First-principles data

## Ga5AlN6 in P3m1, trigonal, (0001) in-plane biaxial strain of +2.4%, no out-of-plane cell relaxation
vdW-DF-cx results
theoretical smallest direct gap: 1.855 eV

## Ca3Ru2NiO9 in Cmcm
PBE+U results
largest spin moment on one atom: 1.700 μB

## Cu2O in Pn-3m, cubic, +2.4% (001) biaxial strain
RPBE results
remark: without LO-TO splitting
top optical phonon: 583 cm-1
lab value: unstrained Cu2O (Pn-3m): highest zone-centre phonon = 79 meV (Γ4- (Γ15-) mode)

## t-ZrO2
DFT (LDA) results
remark: doubtful: it includes the strain energy of another functional's geometry
energy of formation: -3.81 eV/atom
lab value: ZrO2 (phase not stated): formation enthalpy = -1090 kJ/mol (298 K)

## CdZnTe2 in P3m1, -0.75% biaxial strain in the (0001) plane
DFT-PBE results
volume: 32.5 Å³/atom

## ilmenite NiTiO3
DFT-PBE results
remark: doubtful
mean electron mass: 2.50 m_e

## Ni3Cd2Ga in P4/mmm
DFT-PBE results
lowest optical phonon at the zone centre (negative if imaginary): 82.92 cm⁻¹

## Sc4N3F3 in C2
PET-MAD-S 1.6 (machine-learned potential) results
volume: 12.8 Å³/atom

## Mg2HfZrO6 in I4/m, tetragonal
DFT-PBEsol results
mean electron mass: 0.33 m_e

## TaNbP2 in Pc, -0.75% biaxial strain in the (001) plane
DFT-r2SCAN results
remark: doubtful: the gap is so narrow that the bands may be crossed or inverted
theoretical smallest direct gap: 0.157 eV

## BaSrPt2As2 in P-3m1, trigonal
PET-OMAD-S (machine-learned potential) results
energy of formation: -0.96 eV/atom

## WTiMo2Te8 in Cm, monoclinic
rev-vdW-DF2 results
volume: 25.5 Å³/atom

## Li2IrReO6 in R3, rhombohedral, +2% (0001) biaxial strain
DFT-PBEsol results
volume: 10.0 Å³/atom

## ordered Sc0.5Ga0.5N in P4/mmm, tetragonal, at p = 6 GPa
DFT-PBEsol results
lowest optical phonon at the zone centre (negative if imaginary): 141.2 cm⁻¹

## CrFeCl4 in Cm, monoclinic
DFT (LDA) results
density of states within about 0.2 eV of the Fermi level: 0.676 states/eV per atom
spin polarisation near the Fermi level: -43.19 %
largest spin moment on one atom: 3.412 μB

## TiOS in F-43m, cubic
DFT-PBE results
density: 3.805 g/cm³
mean distance to the nearest neighbour: 2.387 Å
lattice constant a: 5.512 Å
mean distance from the Ti site to its 8 nearest neighbours: 2.387 Å

## In3N2Sb in Imm2, orthorhombic
DFT-r2SCAN results
density: 6.682 g/cm³
mean distance to the nearest neighbour: 2.293 Å
lattice constant a: 3.736 Å
lattice constant b: 11.74 Å
lattice constant c: 5.600 Å
mean distance from the N site to its 4 nearest neighbours: 2.207 Å

## NbVO5 in Cm, monoclinic, -1.2% (001) biaxial strain
DFT-PBEsol results
lattice constant a: 12.15 Å
lattice constant b: 3.657 Å
lattice constant c: 4.029 Å
density: 4.153 g/cm³
mean distance to the nearest neighbour: 1.761 Å
shortest distance from Nb to its first shell of neighbours: 1.774 Å

## NaBiSe2 in R-3m, rhombohedral
DFT-PBEsol results
energy of formation: -0.73 eV/atom

## KYF4 in R-3m, rhombohedral, sheared by +4.5% between the [0001] and [1-100] axes
DFT-PBE results
theoretical band gap: 7.08 eV

## MgHgZnO3 in P3m1
DFT-PBEsol results
volume: 11.0 Å³/atom

## ordered PbSe0.875Te0.125 in C2/m, monoclinic, +2% (100) biaxial strain
HSEsol results
theoretical smallest direct gap: 0.573 eV

## SiGe5N8 in Pm, +1.6% biaxial strain in the (001) plane
DFT-PBEsol results
mean electron mass: 0.28 m_e

## MoOS in F-43m, cubic, sheared by +1.8% between the [001] and [110] axes
DFT-PBE results
remark: without LO-TO splitting
top optical phonon: 387 cm-1